| compound | symmetry | system | measured | functional | remark | result |
|---|---|---|---|---|---|---|
| NbNi2Ir | No. 59 | wavelength: 633, thickness: 10 | - | r2SCAN, for the best-conducting or the mean polarisation | - | energy of the lowest plasmon for the best-conducting or the mean polarisation 15.08 eV |
| Rh2S3 | No. 60 | - | - | r2SCAN | - | share of the lattice thermal conductivity that is tunnelling between modes at 300 K by the Boltzmann equation in r2SCAN 1 %; ratio of the lattice thermal conductivity in r2SCAN at 300 K in the best direction to that in the worst 1.4; lattice thermal conductivity in r2SCAN at 300 K in the worst direction 17.70 W/(m K); mean width of the phonons, as a share of their frequency, in r2SCAN at 300 K 0.4 %; lattice thermal conductivity in its best direction at 300 K by the Boltzmann equation in r2SCAN 23.94 W/(m K); free path beyond which half of the heat is carried at 300 K by the Boltzmann equation in r2SCAN 110.2 nm |
| CsPd2Sb2 | C2/m | - | - | r2SCAN | - | formation energy -0.57 eV/atom |
| Cs2KLi3Sb2 | No. 160 | - | - | r2SCAN | - | volume 37.7 Å³/atom |
| zinc-blende AlP | F-43m | - | band gap 2.45 eV (300 K) | HSE06 | - | computed band gap 2.28 eV |
| SrHgS2 | No. 166 | - | - | HSE06 | - | magnetic moment 0.00 μB/atom |
| La2NiPd5 | P4/mmm | - | - | PBEsol | - | logarithmic mean energy of the phonons that couple 11.8 meV; product of λ and the phonons' mean square energy 26 meV² |
| RuBe2 | No. 139 | - | - | r2SCAN | - | density 6.60 g/cm³; cohesive energy 4.83 eV/atom; states at Fermi level 0.519 per eV per atom |
| B4P4N4Se3 | No. 12 | - | - | HSE06 | - | computed least direct gap 2.98 eV |
| BaSbSe2I | No. 19 | - | - | r2SCAN | - | electronic permittivity by r2SCAN 6.67 |
| Sr3PdGa5 | No. 189 | - | - | PBEsol | - | volume 24.2 Å³/atom |
| MgMn2As2 | P-3m1 | - | - | r2SCAN+rVV10 | - | density-of-states mass of the electrons 4.07 mₑ; electron mass in the lightest direction 1.16 mₑ; electron mass in the heaviest direction 1.29 mₑ; electrons' distance to the next band at their edge 0.65 eV; density-of-states mass of the holes 1.39 mₑ; hole mass in the lightest direction 0.30 mₑ |
| RbKSiO3 | No. 4 | - | - | r2SCAN | - | shear modulus 22.3 GPa; Young's modulus 57.9 GPa |
| PbMgSe2 | No. 59 | - | - | rev-vdW-DF2 | - | density 6.41 g/cm³ |
| Tl3Se4 | No. 227 | - | - | r2SCAN | - | density 7.27 g/cm³; cohesive energy 2.53 eV/atom; states at Fermi level 0.36 per eV per atom |
| Li3AlGe | No. 160 | - | - | r2SCAN | - | volume 15.5 Å³/atom |
| CsPb2Nb3O10 | No. 26 | - | - | r2SCAN | or more | electron mass in the heaviest direction 50 mₑ; hole mass in the heaviest direction 50 mₑ |
| RbCrI3 | No. 15 | - | - | r2SCAN+rVV10, averaged at 300 K | - | mean hole mass 4.05 mₑ |
| LiMnF4 | No. 14 | - | - | r2SCAN+U | - | volume 10.9 Å³/atom |
| LuBi(BO3)2 | No. 148 | - | - | r2SCAN | - | volume 12.1 Å³/atom |
| ZnGaBO4 | No. 82 | - | - | HSE06 | - | magnetic moment 0.00 μB/atom |
| LiCuZrS3 | No. 63 | - | - | r2SCAN+rVV10 | without LO-TO splitting | highest zone-center phonon 344 cm-1 |
| SrAtF | No. 129 | - | - | r2SCAN+rVV10 | - | volume 28.1 Å³/atom |
| SrAlSiH | P3m1 | - | - | r2SCAN | - | density 3.12 g/cm³; energy above competing phases -55 meV/atom |